First-principles data

Formula	System	Theory	Remark	Energy of the transition state relative to the neutral dangling bond alone, H2 in the gas and a hole at the valence edge of Si0.75Ge0.25 [eV]	Energy of the final state relative to the neutral dangling bond alone, H2 in the gas and a hole at the valence edge of Si0.75Ge0.25 [eV]
a Si dangling bond (backed by two Ge and one O) near the interface of HfO2/SiO2 on Si0.75Ge0.25(001) strained to Si	0.4 Å into the Si0.75Ge0.25 from interface 4, the lower (001) face of Si0.75Ge0.25 against SiO2, total charge +1, reaction: Si-H + H on an anion → bare Si + H2	HISS	one path at one site in one model; the same calculation in HSE06 missed its lab check	0.46	-0.23
SiO2 on Si0.75Ge0.25(001) pseudomorphic to Si	Si dangling bond (backed by two Si and one Ge, a centre of the Pb family) near the interface, 0.9 Å into the Si0.75Ge0.25 from interface 1, total charge +1, reaction: Si-H + H in a bond of the channel → bare Si + H2	HISS	one path at one site in one model; the same calculation in HSE06 missed its lab check	0.79	0.16